Simulation summary

We ran r2SCANh on CdHg₂Zn₂Te₅ (Imm2, no. 44) (uniaxially strained by +0.75% along [100]) and found that its computed band gap Eg is 1.05 eV. We ran LDA on Sc₂Ge₂Se₅ (P3̄m1, no. 164) and found that its hole effective mass mh* harmonically averaged over directions is 0.665 mₑ, its VRH shear modulus G is 25.57 GPa, its Hill Young's modulus EH is 64.58 GPa, its stiffness matrix element C11 is 109.7 GPa and its stiffness matrix element C12 is 28.75 GPa. We ran PBEsol on HgZnSeTe (R3m, no. 160) (biaxially strained by -2% in the (101̄0) plane) and found that its lowest q = 0 optical phonon frequency ν_opt (minus sign if imaginary) is 19.77 cm⁻¹. We ran PET-OMat-S (machine-learned potential) on HfTi3C3N (R3m) (-0.5% biaxial strain in the (0001) plane) and found that its atomic volume is 10.6 Å3/atom. When 6H-ZnS (P63mc starting geometry (form 1)) is calculated with PET-OMat-S+D3(BJ) (machine-learned potential), the relative energy vs. the wurtzite polymorph is -2.33 meV per atom. When Ho₄CoGa₁₂ (Im3̄m, no. 229) is calculated with PBE, the formation energy from the elements is -0.55 eV/atom. We ran SCAN on WP2 (C2/m) (-0.8% uniaxial strain along [010]) and found that its DOS near EF (about ±0.2 eV) is 0.224 states/eV per atom. In the lab, CaF2 (Fm-3m) shows a band gap of 12.0 eV (approximate value). We ran PBE on CaF2 (Pmc21) and found that its computed band gap Eg is 6.26 eV. We ran GFN1-xTB (tight binding) on In₄PAs₃ (R3m, no. 160) (biaxially strained by +1.5% in the (0001) plane) and found that its E(ε) − E(0) is 3.411 meV per atom and its half-trace of the in-plane stress tensor (compression negative) is 1.290 GPa. We ran LDA on Ca₂BrI₃ (P3m1, no. 156) (remark: doubtful: it includes the strain energy of another functional's geometry) and found that its formation energy from the elements is -2.09 eV/atom. When In₂AuBi (F4̄3m, no. 216) (in the Li₂AuBi lattice) is calculated with PBE, the mean distance to the closest neighbouring atom is 2.944 Å and the mean distance d_avg of the 8 nearest atoms from the In site is 2.944 Å. When Sn₃CGe₂ (I4̄m2, no. 119) (uniaxially strained by +1.5% along [110]) is calculated with PBEsol, the DOS near EF (about ±0.2 eV) is 0.167 states/eV per atom, the E(ε) − E(0) is 1.099 meV per atom and the uniaxial stress σ (positive in tension) is 1.065 GPa. When GaSb (biaxially strained by +1.5% in the (110) plane) is calculated with PBEsol, the E(ε) − E(0) is 4.247 meV per atom and the half-trace of the in-plane stress tensor (compression negative) is 1.533 GPa. We ran PBEsol+D3(BJ) on In2GaAlO6 (R3) and found that its computed lowest direct band-gap energy E_dir is 2.133 eV. We ran PBE on SrCaDySbO6 (F-43m) and found that its magnetic moment per atom is 0.50 μB per atom. We ran PBE+D3(BJ) on BiSbSe3 (Cm) (remark: doubtful: the gap is so narrow that the bands may be inverted) and found that its me* is 0.15 mₑ. When Cd4SSe2Te (Pm) (+0.75% biaxial strain in the (010) plane) is calculated with Stillinger-Weber (force field), the E(ε) − E(0) is 1.000 meV per atom and the half-trace of the in-plane stress tensor (compression negative) is 0.753 GPa. When Li₂BiNbO₆ (R3, no. 146) is calculated with PET-OMAD-S (machine-learned potential), the VRH shear modulus G is 70.04 GPa, the Hill Young's modulus EH is 172.3 GPa, the stiffness matrix element C11 is 181.6 GPa, the stiffness matrix element C12 is 40.32 GPa, the stiffness matrix element C13 is 79.60 GPa and the stiffness matrix element C33 is 209.9 GPa. We ran r2SCAN on MgCuO2 (I41/amd) and found that its atomic volume is 9.5 Å3/atom. We ran LAK on AgAl (R-3m) (started as R-3m) (remark: doubtful: it includes the strain energy of another functional's geometry) and found that its energy difference ΔE with respect to the Cmmm phase is -83.78 meV per atom. When GeMo₂SnTe₆ (R3, no. 146) (biaxially strained by -1.5% in the (0001) plane) is calculated with rev-vdW-DF2, the a-axis lattice constant is 7.120 Å, the c is 19.69 Å, the ρ_calc is 6.620 g/cc, the mean distance to the closest neighbouring atom is 2.760 Å, the minimum first-shell distance around Sn is 3.007 Å and the distance from tin to the furthest atom in its first coordination sphere is 3.844 Å. When MnSnBi (Fmmm) is calculated with PBEsol, the DOS near EF (about ±0.2 eV) is 0.632 states/eV per atom, the spin polarization around the Fermi energy is -19.00 % and the max. atomic spin moment ms is 3.079 μ_B. We ran r2SCAN on L12 Fe3Al (Pm-3m) and found that its atomic volume is 12.1 Å3/atom. When Sn₃GeO₄ (Cm, no. 8) (ε = +2% along [001], all other strain components zero) is calculated with PBE, the computed band gap Eg is 0.55 eV.